Compound, Symmetry, Functional, Surface energy γ [J m-2]
monoclinic Hf3N5Sc2(101) surface, "C2/m, no. 12", DFT (r2SCAN), 1.65